{"formula": "bare Cu(111)", "case": "surface Cu atom (bonded to 9 Cu, and to Si of the adsorbate; level with the adsorbate-free surface's top heavy atom; one of 3 alike) beside reacted SiBr4 (split into Br3Si (on Cu) and Br (on Cu)), coverage 1.14 per nm²", "xc": "r²SCAN on r²SCAN+rVV10 geometries", "remark": "other products may be lower", "ground-state Bader charge of Cu [e]": -0.01, "Bader charge on Cu in the core-hole state, including the charge of the hole [e]": 0.48, "spread of initial-state Cu 2p3/2 binding-energy shifts over like sites (maximum minus minimum) [eV]": 0.39}
{"formula": "an extra Cu atom in densified amorphous SiO2", "case": "charge 0, mean over cells", "xc": "r2SCAN", "remark": "the glass is a bond-switching model", "Q_Bader(Cu) at the saddle point of the migration path [e]": 0.27, "saddle-point net spin moment for migration [μB]": 1, "nearest-neighbour distance of Cu at the migration saddle point [angstrom]": 2.09, "strain energy of the glass at the transition state of migration [eV]": 0.47}